r2SCAN+rVV10 run on Co/1H-WS2 free-standing monolayer with a four-S vacancy cluster made of two adjacent empty columns (one Co atom), as adsorbed finished: Bader charge on the Co atom = 0.27 e, m_Hirshfeld(Co) = 2.06 μB, total magnetic moment = 3 μB, shortest Co-W distance = 2.50 Å
LAK on r2SCAN geometries run on a-InGaZnO (In:Ga:Zn = 4:1:1), In atom (bonded to 5 O; to 6 O without the defect; 2.40 Å from the defect) at an O vacancy (charge 0; the missing O was bonded to 2 In and 2 Ga; nearest metals Ga at 1.5 Å, Ga at 1.7 Å, In at 2.3 Å, In at 2.4 Å and Ga at 3.4 Å) (remark: such values missed their lab check, which had only other elements; a learned potential made the glass; the structure isn't a minimum in HSE06) finished: ¹¹⁵In NMR quadrupolar coupling parameter C_Q = 250 MHz
r2SCAN ΔSCF on r2SCAN+rVV10 geometries run on amorphous SiO2 with a surface fluorine density of 4.1 nm⁻², Al atom (in CH3AlCl; bonded to C and Cl, and to 2 O of the surface) of reacted AlMe2Cl (split into CH3AlCl (on O) and CH3 (on Si)), coverage 0.69 × 10¹⁴ cm⁻² (remark: its lab check passed, but had no case like this; one small patch, and a learned potential made the glass; the surface is metastable, as it has a lower form; its calibration, in a metal, may not carry over; other products may be lower) finished: Al 2p3/2 core ionization energy (relative to the vacuum level of the surface with no adsorbate, calibrated using one experimental peak) = 80.41 eV
r2SCAN run on amorphous In-Ga-Zn oxide (In:Ga:Zn = 1:3:6), O atom (bonded to 2 In and 1 Ga at 1.88 to 2.21 Å), defect-free, quenched sample 2 (remark: such values missed their lab check; a learned potential made the glass; the sign means little, as η is near 1) finished: C_Q(¹⁷O) = 1.97 MHz, asymmetry η_Q of the quadrupole coupling tensor = 0.95